Calculated properties

crystal  symmetry  system  functional  remark  binding energy of interstitial S to the vacancy (positive if they attract, without zero-point energy) [eV]  binding energy of interstitial S to the vacancy (positive if they attract, with zero-point energy) [eV]
WC (tungsten carbide)  P-6m2  S bound to the W vacancy, S next to 2 C  DFT-r2SCAN  not checked against measurements  5.48  5.51